Simulation summary

Compound; Space group; System; Functional; DOS near EF (about ±0.4 eV) [states/eV per atom]
TiMo2GaC2; P63/mmc; neutral Ga-on-Ti antisite, 48-atom cell; r²SCAN+SOC; 0.424